Computed values

C<sub>8</sub>H<sub>7</sub>ClO<sub>2</sub>Ru (P-1), +3% biaxial strain in the (001) plane | rVV10 | E<sub>strain</sub>: 0.887 meV per atom | average in-plane normal stress (+ tensile, − compressive): 0.427 GPa
Ti2NbAl5 (I4/mmm), +6.75% shear strain between [100] and [001] | optB88-vdW | electronic DOS in a window of about ±0.2 eV centered on the Fermi energy: 0.626 states/eV per atom